Calculated properties

orthorhombic Hf₃TaC₄ [Pmmm] | DFT (PBEsol) | electronic density of states near the Fermi level (within about 0.2 eV) 0.199 states/eV per atom | G_H 207.0 GPa | Young's modulus (Voigt–Reuss–Hill average) 495.8 GPa | Hill-averaged Poisson ratio 0.198 | longitudinal wave speed c_L in a polycrystal 6.405 km s⁻¹ | polycrystalline shear wave velocity 3.932 km s⁻¹